Computed values

1. hydrogen-passivated Si$_{0.5}$Ge$_{0.5}$(100)-(2×1) surface with a single H on every dimer atom, tetrakis(dimethylamido)hafnium adsorbed, cell footprint 1.22 nm²: transition-state theory on ωB97M-V//r2SCAN+rVV10 (remark: not checked against measurements; one random arrangement of the alloy) log10 of the first-order rate constant for molecular desorption in s⁻¹ at 150 °C 10.5, log10 of the first-order rate constant for molecular desorption in s⁻¹ at 250 °C 12.1
2. bare C54 TiSi$_{2}$(001) surface, tricarbonyl(trimethylenemethane)ruthenium adsorbed on a full inhibitor layer of acetylacetone (enol) (bound by Hacac → C5H7O2* + H*; 2.6 per nm²), cell footprint 1.57 nm²: transition-state theory on rev-vdW-DF2//r2SCAN+rVV10 (remark: not checked against measurements; the slab has a lower form; with estimated vibrations) log10 of the first-order rate constant for molecular desorption in s⁻¹ at 150 °C 12.6
3. amorphous Si3N4 with 4.3 NH2 and 4.3 NH per nm², HfCl4 adsorbed on a full inhibitor layer of benzenethiol (bound by PhSH + NH2* → C6H5S* + NH3; 3.4 per nm²), 1.16 nm² cell: transition-state theory on r2SCAN+rVV10 (remark: not checked against measurements; one patch of a glass that a learned potential made; the slab has a lower form; with estimated vibrations) log10 of the first-order rate constant for molecular desorption in s⁻¹ at 150 °C 12.3
4. bare (0001) face of ruthenium, tricarbonyl(1,3-cyclohexadiene)ruthenium adsorbed on a full inhibitor layer of trimethoxy(propyl)silane (bound by Si(nPr)(OMe)3 → SiC6H15O3* + ½ H2; 1.9 per nm²), cell footprint 1.57 nm²: transition-state theory on rev-vdW-DF2//r2SCAN+rVV10 (remark: not checked against measurements; it binds more strongly between the inhibitors; with estimated vibrations) log10 of the first-order rate constant for molecular desorption in s⁻¹ at 150 °C 12.5
5. bare (111) face of copper, (cyclopentadienyl)tris(dimethylamido)hafnium adsorbed on a full inhibitor layer of butylphosphonic acid (bound by BuPO3H2 → PC4H10O3* + ½ H2; 5.4 per nm²), less one molecule per cell,, cell footprint 1.48 nm²: transition-state theory on optB88-vdW//r2SCAN+rVV10 (remark: not checked against measurements; the reference layer relaxed to a lower form; with estimated vibrations) log10 of the first-order rate constant for molecular desorption in s⁻¹ at 150 °C 11.5, log10 of the first-order rate constant for molecular desorption in s⁻¹ at 250 °C 12.9
6. amorphous Al2O3 with 7.2 OH per nm², full inhibitor layer of imidazole (bound by imidazole → imidazole*), 1.11 nm² cell, 1.8 molecules per nm²: transition-state theory on HSE06-D3(BJ)//r2SCAN+rVV10 (remark: r2SCAN+rVV10 missed its lab check on layers' densities and losses; one more molecule would fit; one patch of a glass that a learned potential made; the slab has a lower form) log10 of the first-order rate constant for molecular desorption in s⁻¹ at 150 °C 5.6, log10 of the first-order rate constant for molecular desorption in s⁻¹ at 250 °C 7.8, log10 of the first-order rate constant for molecular desorption in s⁻¹ at 350 °C 9.3, log10 of the first-order rate constant for molecular desorption in s⁻¹ at 450 °C 10.4
7. bare TiN(100), bis(tert-butylimido)bis(dimethylamido)molybdenum adsorbed on a full inhibitor layer of butylphosphonic acid (bound by BuPO3H2 → PC4H10O3* + ½ H2; 5.6 per nm²), less one molecule per cell,, 1.78 nm² cell: transition-state theory on r2SCAN+rVV10 (remark: not checked against measurements; with estimated vibrations) log10 of the first-order rate constant for molecular desorption in s⁻¹ at 150 °C 12.5
8. amorphous HfO$_{2}$ with 6.7 OH/nm², tetrakis(dimethylamido)hafnium adsorbed on a full inhibitor layer of pivalic acid (bound by tBuCOOH + OH* → C5H9O2* + H2O; 3.3 per nm²), cell footprint 1.19 nm²: transition-state theory on HSE06-D3(BJ)//r2SCAN+rVV10 (remark: not checked against measurements; one patch of a glass that a learned potential made; with estimated vibrations) log10 of the first-order rate constant for molecular desorption in s⁻¹ at 150 °C 12.5
9. amorphous SiO$_{2}$ with 4.1 OH/nm², bis(ethylcyclopentadienyl)ruthenium adsorbed on a full inhibitor layer of dichlorodimethylsilane (bound by SiMe2Cl2 + H* → SiC2H6Cl* + HCl; 2.8 per nm²), cell footprint 1.45 nm²: transition-state theory on ωB97M-V//r2SCAN+rVV10 (remark: not checked against measurements; one patch of a glass that a learned potential made; the slab has a lower form; with estimated vibrations) log10 of the first-order rate constant for molecular desorption in s⁻¹ at 150 °C 10.8, log10 of the first-order rate constant for molecular desorption in s⁻¹ at 250 °C 12.3
10. bare (110) face of molybdenum, triethylaluminium adsorbed on a full inhibitor layer of butanethiol (bound by BuSH → C4H9S* + ½ H2; 5.9 per nm²), cell footprint 1.54 nm²: transition-state theory on r2SCAN+rVV10 (remark: not checked against measurements; with estimated vibrations) log10 of the first-order rate constant for molecular desorption in s⁻¹ at 150 °C 12.2
11. amorphous Ta$_{2}$O$_{5}$ with 4.7 OH/nm², HfCl4 adsorbed on a full inhibitor layer of ethanol (bound by EtOH + OH* → C2H5O* + H2O; 4.7 per nm²), cell footprint 1.27 nm²: transition-state theory on ωB97M-V//r2SCAN+rVV10 (remark: not checked against measurements; one patch of a glass that a learned potential made; the slab has a lower form; with estimated vibrations) log10 of the first-order rate constant for molecular desorption in s⁻¹ at 150 °C 11.9, log10 of the first-order rate constant for molecular desorption in s⁻¹ at 250 °C 12.8
12. bare W(110), HfI4 adsorbed on a full inhibitor layer of acetic acid (bound by AcOH → C2H3O2* + ½ H2; 7.4 per nm²), less one molecule per cell,, 1.48 nm² cell: transition-state theory on r2SCAN+rVV10 (remark: not checked against measurements; with estimated vibrations) log10 of the first-order rate constant for molecular desorption in s⁻¹ at 150 °C 12.6
13. amorphous TiO$_{2}$ with 4.1 OH/nm², tricarbonyl(trimethylenemethane)ruthenium adsorbed on a full inhibitor layer of butylphosphonic acid (bound by BuPO3H2 + OH* → PC4H10O3* + H2O; 3.4 per nm²), less one molecule per cell,, cell footprint 1.46 nm²: transition-state theory on HSE06-D3(BJ)//r2SCAN+rVV10 (remark: not checked against measurements; a better pose may have been missed; one patch of a glass that a learned potential made; the reference layer relaxed to a lower form; with estimated vibrations) log10 of the first-order rate constant for molecular desorption in s⁻¹ at 150 °C 12.2
14. bare (111) face of platinum, tetrakis(dimethylamido)hafnium adsorbed on a full inhibitor layer of 3-hexyne (bound by hexyne → C6H9* + ½ H2; 3.0 per nm²), cell footprint 1.67 nm²: transition-state theory on rev-vdW-DF2//r2SCAN+rVV10 (remark: not checked against measurements; with estimated vibrations) log10 of the first-order rate constant for molecular desorption in s⁻¹ at 150 °C 12.6
15. H-terminated Ge(100)-(2×1), one H per surface dimer atom, GeCl4 adsorbed, cell footprint 1.28 nm²: transition-state theory on optB88-vdW//r2SCAN+rVV10 (remark: not checked against measurements) log10 of the first-order rate constant for molecular desorption in s⁻¹ at 150 °C 11.6, log10 of the first-order rate constant for molecular desorption in s⁻¹ at 250 °C 12.4, log10 of the first-order rate constant for molecular desorption in s⁻¹ at 350 °C 12.9